DFT results

1. Li2Cu3MgO6 [P-1]: r²SCAN formation energy -1.45 eV per atom
2. BaBeSi2O6 [P21]: G₀W₀@r2SCAN calculated excess of the least direct gap over the band gap by G0W0, before the exciton 0.04 eV
3. Na2MnF4 [P4_122]: r²SCAN calculated least direct gap 2.61 eV
4. NpTcB4 [Pbam]: r²SCAN (remark: the magnetic order is undecided) largest atomic moment 3.01 μB, magnetisation 0.57 T, size of the spin polarisation at Fermi level 65 %
5. Ba(AsF6)2 [P-4m2]: DD-r2SCANH with spin-orbit coupling calculated band gap 12.79 eV
6. WNiSi [P-62m]: r²SCAN net magnetic moment 0.00 μB per atom
7. Cs2AgCuO2 [Fmmm]: r²SCAN net magnetic moment 0.00 μB per atom
8. Sc2Zr3CSb3 [P6_3/mcm]: r²SCAN volume 19.9 Å³ per atom
9. Zr2Ni3Ge [P6_3/mmc]: r²SCAN density 8.31 g/cm³, energy above competing phases 100 meV/atom, cohesive energy 5.42 eV/atom, states at Fermi level 0.76 per eV per atom
10. FeTiF7 [Imma]: r2SCAN+U calculated least direct gap 3.84 eV
11. LiScSe2 [Cmmm]: r2SCAN+rVV10 volume 20.3 Å³ per atom
12. Lu2Hf2BS3 [R-3m], no spin: PBE formation energy -1.45 eV per atom
13. bismuth oxide [Cmc2_1]: r2SCAN+rVV10 density 8.65 g/cm³, energy above competing phases 60 meV/atom, cohesive energy 4.01 eV/atom [experimental value: Bi2O3 (P21/c): cohesive energy 1735.6 kJ/mol (298 K, enthalpy of atomisation at 298.15 K); Bi2O3 (bismite, P21/c): density 9 g/cm³]
14. CaCe2PbN [P4/mmm]: r²SCAN volume 24.8 Å³ per atom
15. Y2RuPtGa2 [Pmn2_1]: PBE net magnetic moment 0.00 μB per atom
16. Eu2Rh3Ir [P6_3/mmc]: r²SCAN bulk modulus 148 GPa
17. AgMnF3 [Pm-3m]: r2SCAN+U formation energy -2.17 eV per atom
18. YMnSi [Pnma]: r²SCAN net magnetic moment 0.00 μB per atom
19. LiBeH3 [C222_1]: r²SCAN calculated least direct gap 5.52 eV
20. Re2Pd [P-3m1], nonmagnetic calculation: r²SCAN formation energy -0.01 eV per atom
21. CsPbAlO4 [I-4]: PBE density 4.74 g/cm³, energy above competing phases 66 meV/atom, cohesive energy 4.50 eV/atom
22. Mg3TiO4 [P2/c]: r²SCAN largest atomic moment 1.20 μB, magnetisation 0.00 T, lead of parallel spins over the best other order -13 meV per magnetic atom
23. LiBeSi3N5 [P2_1]: PBE formation energy -1.11 eV per atom
24. Na2CdSnSe4 [Pmn2_1]: r2SCAN+rVV10 density 4.06 g/cm³, energy above competing phases 48 meV/atom, cohesive energy 3.08 eV/atom
25. Cs3La2Cl9 [P-3m1]: r2SCAN+rVV10 calculated band gap 4.96 eV
26. Sc7Cu2Te2 [Imm2]: r²SCAN volume 22.1 Å³ per atom
27. TlPbBiF6 [P-3]: r²SCAN density 8.52 g/cm³, energy above competing phases 19 meV/atom, cohesive energy 3.82 eV/atom
28. Co2OCl2 [P-3m1]: HSE06 calculated band gap 3.85 eV
29. Na2CdGe2S6 [Cc]: r2SCANh calculated band gap 3.47 eV
30. K2Ag4Se3 [C2/m]: PBE calculated band gap 0.00 eV
31. ScMn3FeIr5 [I41md]: r²SCAN formation energy -0.46 eV per atom
32. K2Pt3Ga [R-3m]: rev-vdW-DF2 formation energy -0.32 eV per atom